With optB88-vdW, we obtain for a neutral P-on-Sb antisite in Al6P2As3Sb in P3m1 (48-atom cell, from the pure elements) (remark: doubtful: it includes the strain energy of another functional's geometry) a defect formation energy of -1.57 eV.
With GGA-PBEsol, we obtain for a (010)-oriented Cr2B surface in Fddd, orthorhombic (7.3 Å thick film) a surface energy of 3.96 J m⁻².
Calculations on a (11-20) film of La2PtPd (~8 Å slab cut parallel to {110} of the cubic parent structure, with Lu occupying the outermost La sites) with HSEsol yield an E_vac − EF of 3.74 eV.
With HSE, we obtain for a neutral Po vacancy (VPo) in Rb2ZnPo2 in Ibam, orthorhombic (cell size N_atoms = 30) a calculated largest energy gap near the Fermi level of 1.556 eV and a calculated energy gap between occupied and unoccupied states of 1.556 eV.